Computed values

non-crystalline HfO₂ with 6.7 surface OH groups per square nanometer, reaction [C6H6N]* + Ru(tmm)(CO)3 → [C6H6N]Ru(tmm)(CO)2* + CO (Ru(tmm)(CO)3 = tricarbonyl(trimethylenemethane)ruthenium) at a full inhibitor layer of aniline (bound by aniline + OH* → C6H6N* + H2O; 4.2 per nm²), 1.19 nm² cell, gas at 10 Pa | transition-state theory on optB88-vdW//r2SCAN+rVV10 (remark: not checked against measurements; from a constrained structure, not a true saddle; one patch of a glass that a learned potential made; the final products' energy is unknown; with estimated vibrations) | log10 of the net rate per site in s⁻¹, ignoring competing reactions (150 °C): -43.5 | log10 of the net rate per site in s⁻¹, ignoring competing reactions (250 °C): -35.3 | log10 of the net rate per site in s⁻¹, ignoring competing reactions (350 °C): -29.7